Simulation summary

crystal  space group  case  functional  result
Zr3PtPdNiSi3  P-62m  -  MACE-MPA-0 (machine-learned potential)  lowest ω_opt(Γ) (< 0 if imaginary) 12.69 cm^-1
ZrSn2S4Se2  C2/m  -1.5% biaxial strain in the (001) plane  HSE06+D3  theoretical electronic band gap 1.13 eV